{"compound": "IGZO", "space_group": "P2/m, no. 10", "system": "pair made of Sn replacing Ga and N replacing O, Ga and Zn ordered in rows, charge +1, spin 1/2, on the O site with 2 Ga and 2 Zn at a mean 2.03 Å, about C1 symmetry, nucleus: In with 6 O at 2.13 to 2.25 Å, 3.31 Å from the atom with the most spin", "method": "PBEsol on HSE06 geometries", "remark": "the isotropic part lacks core polarization", "¹¹⁵In isotropic hyperfine constant [MHz]": -16.7, "b(¹¹⁵In) (A∥ = a + 2b) [MHz]": -0.11}
{"compound": "bixbyite In2O3", "space_group": "Ia-3", "system": "vacancy of In next to interstitial H, charge -1, spin 1/2, on the In site with 6 O at a mean 2.19 Å, about C1 symmetry, nucleus: In with 6 O at 2.06 to 2.29 Å, 2.29 Å from the atom with the most spin", "method": "PBEsol on HSE06 geometries", "remark": "this charge is never the stable one; the isotropic part lacks core polarization", "¹¹⁵In isotropic hyperfine constant [MHz]": -70.0, "b(¹¹⁵In) (A∥ = a + 2b) [MHz]": -1.91}